DFT results

sodium molybdenum oxide NaMoO2 in R-3m
functional: r2SCAN+U
lowest zone-center optical mode frequency found in either magnetic configuration: 170 cm^-1
spin-phonon shift Δω_s-ph at q = 0: 28 cm^-1

H1 Mo1 O2 in P21/m
functional: r2SCAN+U
lowest zone-center optical mode frequency found in either magnetic configuration: 133 cm^-1
spin-phonon shift Δω_s-ph at q = 0: 75 cm^-1